Simulation summary

Q: What does r2SCAN give for Ti at a Σ = 7 (321)[1̄11] symmetric tilt boundary in BCC Mo (substituting on the most open Mo site, one solute atom per 0.93 nm²) (remark: this method missed its lab check)?
A: The E_seg vs. substitutional solute in bulk Mo (E_seg < 0: segregation favored) is 0.01 eV.